compound  space group  case  functional  remark  result
cubic Ta  Im3̄m  under equibiaxial tensile strain in the (100) plane, relaxed along the normal  RPBE  -  mean in-plane true stress (at 5% biaxial strain) 5.86 GPa; mean in-plane true stress (at 6% biaxial strain) 6.96 GPa; mean in-plane true stress (at 8% biaxial strain) 10.3 GPa; mean in-plane true stress (at 10% biaxial strain) 14.5 GPa; mean in-plane true stress (at 12% biaxial strain) 18.2 GPa; mean in-plane true stress (at 14% biaxial strain) 21.0 GPa
cubic Cu  Fm3̄m  under equibiaxial tensile strain in the (110) plane, relaxed along the normal  r²SCAN  past the first instability in r2SCAN  mean in-plane true stress (at 8% biaxial strain) 17.1 GPa; mean in-plane true stress (at 10% biaxial strain) 19.6 GPa; mean in-plane true stress (at 12% biaxial strain) 21.5 GPa; mean in-plane true stress (at 14% biaxial strain) 22.9 GPa; mean in-plane true stress (at 16% biaxial strain) 23.9 GPa; mean in-plane true stress (at 18% biaxial strain) 24.5 GPa
hexagonal GaN  P6₃mc  wurtzite-type, equal biaxial tensile strain parallel to (112̄0), out-of-plane lattice parameter optimized  PBEsol  past the first instability in r2SCAN  mean in-plane true stress (at 14% biaxial strain) 33.0 GPa; mean in-plane true stress (at 16% biaxial strain) 33.4 GPa; mean in-plane true stress (at 18% biaxial strain) 32.7 GPa; mean in-plane true stress (at 20% biaxial strain) 20.1 GPa
NiSi  Pnma  MnP-type structure, axes b < a < c, in biaxial tension in (100), equal strains in the plane, free along its normal  RPBE  not well converged with the k-mesh, so an early peak may not be real  mean in-plane true stress (at 7.5% biaxial strain) 11.5 GPa; mean in-plane true stress (at 7.8% biaxial strain) 11.2 GPa; mean in-plane true stress (at 8% biaxial strain) 10.5 GPa